Calculated properties

[r2SCAN + T-matrix and Boltzmann transport] 3C-carborundum, Ni at the Si position (Ni_Si), N_defect = 1e20 cm^-3, charge state +2, free-carrier scattering omitted (remark: this method missed its lab check on dopants that give free carriers; the defect's scattering is probably a little low; may not be converged in the phonon mesh): lattice thermal conductivity at 300 K with a boundary scattering length of 20 nm = 29.0 W/(m K), lattice thermal conductivity at 300 K with a boundary scattering length of 100 nm = 62.6 W/(m K), lattice thermal conductivity at 300 K with a boundary scattering length of 1000 nm = 113 W/(m K)
[HSE06 (partly with r2SCAN force constants) + T-matrix and Boltzmann transport] c-boron monoarsenide, Co at the B position (Co_B), q = -1, S = 3/2, without phonon–carrier scattering, n_def = 1×10²⁰ cm⁻³ (remark: the same calculation in r2SCAN missed its lab check on dopants that give free carriers; leaves out scattering by the defect's spin or reorientation; from a small supercell, whose images affect the defect strongly): lattice thermal conductivity at 300 K with a boundary scattering length of 20 nm = 18.3 W/(m K), lattice thermal conductivity at 300 K with a boundary scattering length of 100 nm = 47.3 W/(m K), lattice thermal conductivity at 300 K with a boundary scattering length of 1000 nm = 91.9 W/(m K)